| Formula | Symmetry | Method | Average volume per atom [Å³ per atom] |
|---|---|---|---|
| In6AlN5As2 | #160 | PET-OMat-S (machine-learned potential) | 18.4 |
| In3GaN4 | #186 | PBEsol | 14.4 |